{"compound": "layered hexagonal (held flat) AlN with Ga on 4.17% of the cation sites and La on 4.17% of the cation sites", "system": "stress-free, one quasi-random Al44Ga2La2N48 cell", "method": "r²SCAN", "remark": "not checked against measurements", "a-axis lattice constant [Å]": 3.335, "lattice constant c [Å]": 4.266}
{"compound": "Li/Al co-doped zinc-blende ZnO (25% Li and 25% Al, as fractions of cation sites)", "system": "stress-free, one quasi-random Zn24Li12Al12O48 cell", "method": "r²SCAN", "remark": "not checked against measurements", "a-axis lattice constant [Å]": 4.445}
{"compound": "AlN in the layered hexagonal phase constrained flat, with anion-site O at 6.25% and compensating cation vacancies at 2.08% of cation sites", "system": "clamped to the wurtzite phase's (0001) plane at +2% biaxial strain, Al47N45O3 cell", "method": "LDA", "remark": "not checked against measurements", "a-axis lattice constant [Å]": 3.151, "lattice constant c [Å]": 4.241}
{"compound": "Mg/Ge co-doped zinc-blende GaN (8.33% Mg and 8.33% Ge, as fractions of cation sites)", "system": "stress-free, one quasi-random Ga40Mg4Ge4N48 cell", "method": "GGA-PBEsol", "remark": "not checked against measurements", "a-axis lattice constant [Å]": 4.509}
{"compound": "Ba-substituted Ruddlesden-Popper Sr4Ti3O10 (1 Ba on Sr sites per 2 f.u.)", "system": "stress-free, space group Amm2, the ideal Ruddlesden-Popper cell's axes a ≤ b", "method": "r2SCAN+rVV10", "remark": "not checked against measurements", "a-axis lattice constant [Å]": 3.908, "unit cell parameter b [Å]": 3.908, "lattice parameter c [Å]": 28.160, "V/f.u. [Å³]": 215.08, "average inter-octahedral bond angle at the shared anions [degrees]": 178.8}
{"compound": "layered hexagonal (held flat) AlN with Zr on 6.25% of the cation sites and compensating vacancies on 2.08% of the cation sites", "system": "clamped to the wurtzite phase's (0001) plane at -2% biaxial strain, one quasi-random Al44Zr3N48 cell", "method": "r2SCAN+rVV10", "remark": "not checked against measurements", "a-axis lattice constant [Å]": 3.086, "lattice constant c [Å]": 4.570}
{"compound": "Hf0.75Zr0.25O2:Ba (Pca2₁, 6.25% cation-site substitution, 3.12% of O sites vacant for charge balance)", "system": "stress-free, one quasi-random Hf23Zr7Ba2O62 cell", "method": "r²SCAN", "remark": "not checked against measurements", "a-axis lattice constant [Å]": 5.304, "b-axis lattice parameter [Å]": 5.039, "lattice constant c [Å]": 5.129}
{"compound": "layered hexagonal (held flat) AlN with Ca on 12.5% of the cation sites and Sn on 12.5% of the cation sites", "system": "stress-free, one quasi-random Al36Ca6Sn6N48 cell", "method": "GGA-PBEsol", "remark": "not checked against measurements", "a-axis lattice constant [Å]": 3.429, "lattice constant c [Å]": 4.366}
{"compound": "(Ba, Zr) co-substituted perovskite SrTiO3 (2 Ba on Sr sites and 2 Zr on Ti sites per 8 formula units)", "system": "one quasi-random cell, stress-free, space group Cc, pseudocubic axes a ≤ b ≤ c", "method": "LDA", "remark": "not checked against measurements", "a-axis lattice constant [Å]": 3.932, "unit cell parameter b [Å]": 3.932, "lattice parameter c [Å]": 3.939, "V/f.u. [Å³]": 60.90, "average inter-octahedral bond angle at the shared anions [degrees]": 166.8, "max(abs(α − 90°), abs(β − 90°), abs(γ − 90°)) [degrees]": 0.2}
{"compound": "Mg-doped zinc-blende ZnS (50% of cations replaced)", "system": "stress-free, one quasi-random Zn24Mg24S48 cell", "method": "GGA-PBEsol", "remark": "not checked against measurements", "a-axis lattice constant [Å]": 5.503}
{"compound": "ZrO2 (polar orthorhombic, No. 29) doped with Ge and Sn on 3.12% and 3.12% of the cation sites respectively", "system": "stress-free, one quasi-random Zr30GeSnO64 cell", "method": "LDA", "remark": "not checked against measurements", "a-axis lattice constant [Å]": 5.222, "b-axis lattice parameter [Å]": 5.006, "lattice constant c [Å]": 5.027}
{"compound": "polar orthorhombic (Pca21) Hf0.25Zr0.75O2 with Ga on 12.5% of the cation sites and compensating vacancies on 3.12% of the O sites", "system": "stress-free, one quasi-random Zr21Hf7Ga4O62 cell", "method": "r²SCAN", "remark": "not checked against measurements; the polar phase is strongly distorted", "a-axis lattice constant [Å]": 5.279, "b-axis lattice parameter [Å]": 5.039, "lattice constant c [Å]": 5.084}
{"compound": "wurtzite-type AlN with indium substituted on 16.7% and lanthanum on 16.7% of the cation sites", "system": "stress-free, one quasi-random Al32In8La8N48 cell", "method": "r2SCAN+rVV10", "remark": "not checked against measurements", "a-axis lattice constant [Å]": 3.312, "lattice constant c [Å]": 5.303}
{"compound": "AlN in the flat-layer P6_3/mmc-type hexagonal structure (planarity imposed), with Mg on 8.33% and Hf on 8.33% of cation sites", "system": "clamped to the wurtzite phase's (0001) plane at -2% biaxial strain, one quasi-random Al40Mg4Hf4N48 cell", "method": "r²SCAN", "remark": "not checked against measurements", "a-axis lattice constant [Å]": 3.111, "lattice constant c [Å]": 4.624}
{"compound": "perovskite-type PbTiO3", "system": "(110) film at -2% biaxial strain, space group Pm, pseudocubic axes a ≤ b", "method": "r2SCAN+rVV10", "remark": "not checked against measurements", "a-axis lattice constant [Å]": 3.893, "unit cell parameter b [Å]": 4.044, "lattice parameter c [Å]": 3.906, "V/f.u. [Å³]": 61.47, "average inter-octahedral bond angle at the shared anions [degrees]": 168.1, "max(abs(α − 90°), abs(β − 90°), abs(γ − 90°)) [degrees]": 1.8}
{"compound": "a random zinc-blende Cd0.75Hg0.25Te alloy", "method": "r²SCAN", "lattice parameter (a) [Å]": 6.562, "⟨d(Cd-Te)⟩ [Å]": 2.839, "⟨d(Hg-Te)⟩ [Å]": 2.847}
{"compound": "Hf0.5Zr0.5O2:Ba (Pca2₁, 6.25% cation-site substitution, 3.12% of O sites vacant for charge balance)", "system": "(111) film at 0% biaxial strain, one quasi-random Hf15Zr15Ba2O62 cell", "method": "GGA-PBEsol", "remark": "not checked against measurements", "a-axis lattice constant [Å]": 5.286, "b-axis lattice parameter [Å]": 5.033, "lattice constant c [Å]": 5.113}
{"compound": "perovskite BaTiO3 with 1 La for Ba and 1 Sc for Ti in 8 formula units", "system": "one quasi-random cell, stress-free, space group R3m, pseudocubic axes a ≤ b ≤ c", "method": "GGA-PBEsol", "remark": "not checked against measurements", "a-axis lattice constant [Å]": 3.994, "unit cell parameter b [Å]": 3.994, "lattice parameter c [Å]": 3.994, "V/f.u. [Å³]": 63.71, "average inter-octahedral bond angle at the shared anions [degrees]": 172.3, "max(abs(α − 90°), abs(β − 90°), abs(γ − 90°)) [degrees]": 0.2}
{"compound": "wurtzite GaN with Zn on 37.5% of the cation sites and Mo on 12.5% of the cation sites", "system": "stress-free, one quasi-random Ga24Zn18Mo6N48 cell", "method": "GGA-PBEsol", "remark": "not checked against measurements", "a-axis lattice constant [Å]": 3.232, "lattice constant c [Å]": 5.240}
{"compound": "zinc blende AlN with In on 12.5% of the cation sites and Gd on 12.5% of the cation sites", "system": "stress-free, one quasi-random Al36In6Gd6N48 cell", "method": "r²SCAN", "remark": "not checked against measurements", "a-axis lattice constant [Å]": 4.563}
{"compound": "tetragonal Sn", "space_group": "I41/amd", "system": "white-tin-type structure", "method": "GGA-PBEsol", "cell parameter a [Å]": 5.835, "lattice parameter c [Å]": 3.154}
{"compound": "AlN in the flat-layer P6_3/mmc-type hexagonal structure (planarity imposed), with Mg on 16.7% and Hf on 16.7% of cation sites", "system": "clamped to the wurtzite phase's (0001) plane at +2% biaxial strain, one quasi-random Al32Mg8Hf8N48 cell", "method": "GGA-PBEsol", "remark": "not checked against measurements", "a-axis lattice constant [Å]": 3.309, "lattice constant c [Å]": 4.409}
{"compound": "layered hexagonal phase of AlN with hafnium on 6.25% of the cation sites and a compensating cation-vacancy concentration of 2.08% of those sites, constrained to stay flat", "system": "clamped to the wurtzite phase's (0001) plane at -2% biaxial strain, one quasi-random Al44Hf3N48 cell", "method": "r2SCAN+rVV10", "remark": "not checked against measurements", "a-axis lattice constant [Å]": 3.076, "lattice constant c [Å]": 4.622}
{"compound": "Ruddlesden-Popper phase Ca5Sn4O13", "system": "stress-free, space group Cmc21, the ideal Ruddlesden-Popper cell's axes a ≤ b", "method": "GGA-PBEsol", "a-axis lattice constant [Å]": 3.973, "unit cell parameter b [Å]": 3.973, "lattice parameter c [Å]": 35.368, "V/f.u. [Å³]": 278.93}
{"compound": "wurtzite-structure ZnS with 4.17% of its cation sites occupied by Cd", "system": "stress-free, one quasi-random Zn46Cd2S48 cell", "method": "GGA-PBEsol", "remark": "not checked against measurements", "a-axis lattice constant [Å]": 3.796, "lattice constant c [Å]": 6.230}
{"compound": "Y-doped layered hexagonal AlN (8.33% of cation sites, layers held flat)", "system": "clamped to the wurtzite phase's (0001) plane at -2% biaxial strain, one quasi-random Al44Y4N48 cell", "method": "r²SCAN", "remark": "not checked against measurements", "a-axis lattice constant [Å]": 3.107, "lattice constant c [Å]": 4.705}
{"compound": "rs-Al0.67Sc0.33N with 8.33 cation% Zn and 8.33 cation% Ti", "system": "stress-free, one quasi-random Al24Sc16Ti4Zn4N48 cell", "method": "r²SCAN", "remark": "not checked against measurements", "a-axis lattice constant [Å]": 4.257}
{"compound": "Zn-doped zinc-blende BeO (33.3% of cations replaced)", "system": "stress-free, one quasi-random Be32Zn16O48 cell", "method": "GGA-PBEsol", "remark": "not checked against measurements", "a-axis lattice constant [Å]": 4.047}
{"compound": "Cr-doped layered hexagonal GaN (4.17% of cation sites, layers held flat)", "system": "stress-free, one quasi-random Ga46Cr2N48 cell", "method": "LDA", "remark": "not checked against measurements", "a-axis lattice constant [Å]": 3.287, "lattice constant c [Å]": 4.636}
{"compound": "rock-salt phase of AlN containing 18.8 at.% Mg (cation basis) with a compensating N-site vacancy fraction of 6.25%", "system": "stress-free, one quasi-random Al39Mg9N45 cell", "method": "LDA", "remark": "not checked against measurements", "a-axis lattice constant [Å]": 4.079}
{"compound": "AlN in the flat-layer P6_3/mmc-type hexagonal structure (planarity imposed), with Sr on 4.17% and Si on 4.17% of cation sites", "system": "stress-free, one quasi-random Al44Sr2Si2N48 cell", "method": "r2SCAN+rVV10", "remark": "not checked against measurements", "a-axis lattice constant [Å]": 3.320, "lattice constant c [Å]": 4.205}